DFT results

CH<sub>3</sub>O adsorbed on C<sub>6</sub>H<sub>6</sub>-precovered Mo(110) with 1.7 C<sub>6</sub>H<sub>6</sub> per nm², simulation cell of 1.75 nm² in the surface plane by rev-vdW-DF2 (remark: this method missed its lab check on clean surfaces; the clean surface's cell may differ in width) -> change in adsorption energy from the clean surface (positive if weaker) 0.13 eV
SiH3SiH2SiH2 adsorbed on Ru/Si-terminated CsCl-type RuSi(110) precovered with 6.2 CO per nm², simulation cell of 0.97 nm² in the surface plane by rev-vdW-DF2 (remark: this method missed its lab check on clean surfaces; an adsorbate has partly split) -> change in adsorption energy from the clean surface (positive if weaker) 2.10 eV
Al(CH<sub>3</sub>)<sub>3</sub> adsorbed on (110)-oriented, Al/Co-terminated CoAl after prior adsorption of 6.6 CO per nm², simulation cell of 0.91 nm² in the surface plane by r²SCAN+rVV10//rev-vdW-DF2 (remark: the same calculation in rev-vdW-DF2 missed its lab check on clean surfaces; an adsorbed state may be short-lived; it may split as it lands; the slab's lower magnetic state isn't used; it binds differently on the clean surface) -> change in adsorption energy from the clean surface (positive if weaker) 0.87 eV
Al(C2H5)3 adsorbed on Al-terminated γ-TiAl(110) precovered with 8.8 CH3 per nm², simulation cell of 1.37 nm² in the surface plane by optB88-vdW//rev-vdW-DF2 (remark: the same calculation in rev-vdW-DF2 missed its lab check on clean surfaces; the surface itself rearranges; an adsorbed state may be short-lived; it may split as it lands; the layer has a lower arrangement that the search missed; the search may have missed a lower arrangement of the layer; may include a further rebuilding of the surface; the layer is metastable; it binds differently on the clean surface) -> change in adsorption energy from the clean surface (positive if weaker) 0.30 eV
CH<sub>3</sub>CHOH(ad) on a Rh(111) slab preloaded with 1.9 acac ligands per nm², 1.57 nm² cell, acac: acetylacetonate by optB88-vdW//rev-vdW-DF2 (remark: the same calculation in rev-vdW-DF2 missed its lab check on clean surfaces; the clean surface's cell may differ in width) -> change in adsorption energy from the clean surface (positive if weaker) 0.07 eV
Ru(CO)<sub>4</sub>(ads) on O-precovered Ru(0001) with an O areal density of 5.9 × 10^14 cm⁻², simulation cell of 1.02 nm² in the surface plane by rev-vdW-DF2 (remark: this method missed its lab check on clean surfaces; a ligand is bound by another atom than usual; an adsorbed state may be short-lived; it may split as it lands) -> change in adsorption energy from the clean surface (positive if weaker) 1.13 eV
H<sub>2</sub>O<sub>2</sub>/Ir(111) precovered with hfac at a density of 1.9 nm⁻², 1.61 nm² cell, hfac: hexafluoroacetylacetonate by RPBE//rev-vdW-DF2 (remark: the same calculation in rev-vdW-DF2 missed its lab check on clean surfaces; an adsorbed state may be short-lived; the clean surface's cell may differ in width) -> change in adsorption energy from the clean surface (positive if weaker) 0.35 eV
WOF<sub>3</sub> on Si-terminated tetragonal WSi<sub>2</sub>(112) in the presence of preadsorbed oxygen (12.9 × 10¹⁴ atoms/cm²), simulation cell of 1.24 nm² in the surface plane by rev-vdW-DF2 (remark: this method missed its lab check on clean surfaces; the surface itself rearranges; the layer rearranges into a higher form than its reference, and a lower one may exist; an adsorbed state may be short-lived; may include a further rebuilding of the surface) -> change in adsorption energy from the clean surface (positive if weaker) 1.39 eV
SiHCl<sub>3</sub> on Si-terminated C54 TiSi<sub>2</sub>(111) with preadsorbed CH<sub>3</sub> (8.8 nm⁻²), simulation cell of 1.36 nm² in the surface plane by rev-vdW-DF2 (remark: this method missed its lab check on clean surfaces; the surface itself rearranges; a pose with a barely broken bond is lower; an adsorbed state may be short-lived; may include a further rebuilding of the surface) -> change in adsorption energy from the clean surface (positive if weaker) 0.00 eV
Ni(iPr-dad)2 adsorbed on Al/Ni-terminated NiAl(110) precovered with 21.9 Ni per nm², 1.64 nm² cell, iPr-dad: 1,4-diisopropyl-1,4-diazabutadiene by r²SCAN+rVV10//rev-vdW-DF2 (remark: the same calculation in rev-vdW-DF2 missed its lab check on clean surfaces; may include the slab's own magnetism; it binds differently on the clean surface) -> change in adsorption energy from the clean surface (positive if weaker) -1.96 eV
SiH<sub>3</sub>Cl* on CH<sub>2</sub>CHCH<sub>2</sub>-precovered Ni-terminated δ-Ni<sub>2</sub>Si(100) (cell axes ordered b < a < c, 2.9 CH<sub>2</sub>CHCH<sub>2</sub> per nm²), simulation cell of 1.05 nm² in the surface plane by r²SCAN+rVV10//rev-vdW-DF2 (remark: the same calculation in rev-vdW-DF2 missed its lab check on clean surfaces; the layer rearranges into a higher form than its reference, and a lower one may exist; it may split as it lands) -> change in adsorption energy from the clean surface (positive if weaker) 0.95 eV
adsorbed Co(CO)<sub>3</sub>(NO) on CoSi(100) (mixed Co/Si termination, I precoverage 4.3 nm⁻²), simulation cell of 1.17 nm² in the surface plane by r²SCAN+rVV10//rev-vdW-DF2 (remark: the same calculation in rev-vdW-DF2 missed its lab check on clean surfaces; the surface itself rearranges; an adsorbed state may be short-lived; a pose with a barely broken bond is lower; it may split as it lands; the slab's lower magnetic state isn't used) -> change in adsorption energy from the clean surface (positive if weaker) 0.04 eV